PBE0-D4//rev-vdW-DF2 run on solid Mo(C4H6F3O)4O (C4H6F3O has SMILES CC(C)([O-])C(F)(F)F), molecular crystal, space group P-1, hypothetical packing copied from the W analogue (remark: the same calculation in rev-vdW-DF2 missed its lab check on differences between like compounds) finished: static sublimation energy without vibrational contributions = 99.8 kJ/mol, ΔH_sub(298 K) = 95.5 kJ/mol, D4 contribution to ΔE_sub (static) = 112.1 kJ/mol
r²SCAN-D4//rev-vdW-DF2 run on crystalline Ti(C12H23P)2Cl4 (C12H23P SMILES: C1CCC(PC2CCCCC2)CC1), P21/c molecular crystal with 2 formula units in the primitive unit cell (remark: the same calculation in rev-vdW-DF2 missed its lab check on differences between like compounds) finished: static sublimation energy without vibrational contributions = 178.6 kJ/mol, molar enthalpy of sublimation at T = 298 K, taken as the electronic sublimation energy minus 2RT = 173.7 kJ/mol, D4 contribution to ΔE_sub (static) = 120.7 kJ/mol
PBE0-D4//rev-vdW-DF2 run on solid Sc(C5HMe4)2(BH4) (C5HMe4 has SMILES Cc1c(C)c(C)[cH-]c1C), P21/c molecular crystal with 4 formula units in the primitive unit cell (remark: the same calculation in rev-vdW-DF2 missed its lab check on differences between like compounds) finished: static sublimation energy without vibrational contributions = 111.2 kJ/mol, molar enthalpy of sublimation at T = 298 K, taken as the electronic sublimation energy minus 2RT = 106.2 kJ/mol, D4 contribution to ΔE_sub (static) = 118.8 kJ/mol
PBE0-D4//rev-vdW-DF2 run on solid C16H41N3Si3 (SMILES CC(C)N=C(N(C(C)C)[Si](C)(C)C)N([Si](C)(C)C)[Si](C)(C)C), P-1 molecular crystal with 2 formula units in the primitive unit cell (remark: the same calculation in rev-vdW-DF2 missed its lab check on differences between like compounds) finished: static sublimation energy without vibrational contributions = 96.0 kJ/mol, molar enthalpy of sublimation at T = 298 K, taken as the electronic sublimation energy minus 2RT = 91.1 kJ/mol, D4 contribution to ΔE_sub (static) = 118.0 kJ/mol
r²SCAN+rVV10//rev-vdW-DF2 run on solid V(acac)2O, P-1 molecular crystal with 2 formula units in the primitive unit cell (remark: the same calculation in rev-vdW-DF2 missed its lab check on differences between like compounds) finished: static sublimation energy without vibrational contributions = 153.9 kJ/mol, ΔH_sub(298 K) = 148.6 kJ/mol
rev-vdW-DF2 run on solid Zr(C13H14)(OMe)(Me) (C13H14 has SMILES CC(C)(c1ccc[cH-]1)c1ccc[cH-]1), molecular crystal, space group P21/c, 4 formula units per primitive cell (remark: this method missed its lab check on differences between like compounds; this functional's sublimation energies depend on the pseudopotentials) finished: static sublimation energy without vibrational contributions = 110.4 kJ/mol, molar enthalpy of sublimation at T = 298 K, taken as the electronic sublimation energy minus 2RT = 105.4 kJ/mol, E(unrelaxed isolated molecule) − E(crystal per molecule) = 115.0 kJ/mol, ΔE_intra (crystal conformation → relaxed gas-phase conformation) = -4.6 kJ/mol
r²SCAN+rVV10//rev-vdW-DF2 run on sublimation Hf2(dmap)2(OiPr)6(s) → Hf2(dmap)2(OiPr)6(g), molecular crystal, P-1, Z = 2 per primitive cell, hypothetical packing taken from the Zr analogue, ordered model of a disordered structure (remark: the same calculation in rev-vdW-DF2 missed its lab check on differences between like compounds) finished: static sublimation energy without vibrational contributions = 171.8 kJ/mol, molar enthalpy of sublimation at T = 298 K, taken as the electronic sublimation energy minus 2RT = 166.8 kJ/mol
rev-vdW-DF2 run on solid Ti(O2CtBu)3(OtBu), P21 molecular crystal, primitive cell of 2 formula units (remark: this method missed its lab check on differences between like compounds; this functional's sublimation energies depend on the pseudopotentials) finished: static sublimation energy without vibrational contributions = 137.6 kJ/mol, molar enthalpy of sublimation at T = 298 K, taken as the electronic sublimation energy minus 2RT = 132.6 kJ/mol, E(unrelaxed isolated molecule) − E(crystal per molecule) = 140.4 kJ/mol, ΔE_intra (crystal conformation → relaxed gas-phase conformation) = -2.8 kJ/mol
PBE0-D4//rev-vdW-DF2 run on sublimation Ti2(OiPr)6Cl2(s) → Ti2(OiPr)6Cl2(g), P43212 molecular crystal, primitive cell of 4 formula units (remark: the same calculation in rev-vdW-DF2 missed its lab check on differences between like compounds) finished: static sublimation energy without vibrational contributions = 116.0 kJ/mol, ΔH_sub(298 K) = 113.0 kJ/mol, D4 contribution to ΔE_sub (static) = 121.8 kJ/mol
r²SCAN+rVV10//rev-vdW-DF2 run on solid C12H24Si3 (SMILES C[Si](C)(C)C#C[Si](C)(C)C#C[Si](C)(C)C), molecular crystal, space group Fdd2, 2 formula units per primitive cell (remark: the same calculation in rev-vdW-DF2 missed its lab check on differences between like compounds) finished: static sublimation energy without vibrational contributions = 110.8 kJ/mol, molar enthalpy of sublimation at T = 298 K, taken as the electronic sublimation energy minus 2RT = 105.8 kJ/mol
PBE0-D4//rev-vdW-DF2 run on solid Al(C8H19N2)Cl2 (C8H19N2 has SMILES CN(C)CC[N-]C(C)(C)C), P21 molecular crystal, primitive cell of 2 formula units (remark: the same calculation in rev-vdW-DF2 missed its lab check on differences between like compounds) finished: static sublimation energy without vibrational contributions = 101.9 kJ/mol, molar enthalpy of sublimation at T = 298 K, taken as the electronic sublimation energy minus 2RT = 96.9 kJ/mol, D4 contribution to ΔE_sub (static) = 88.9 kJ/mol
PBE0-D4//rev-vdW-DF2 run on solid Sn(C7H5O2)2 (C7H5O2 has SMILES O=c1cccccc1[O-]), P-1 molecular crystal with 2 formula units in the primitive unit cell (remark: the same calculation in rev-vdW-DF2 missed its lab check on differences between like compounds) finished: static sublimation energy without vibrational contributions = 143.4 kJ/mol, molar enthalpy of sublimation at T = 298 K, taken as the electronic sublimation energy minus 2RT = 138.4 kJ/mol, D4 contribution to ΔE_sub (static) = 142.0 kJ/mol